Calculated properties

DFT (r2SCAN) run on Ni2FeSe4 (C2/m) finished: net moment = 0.25 μB per atom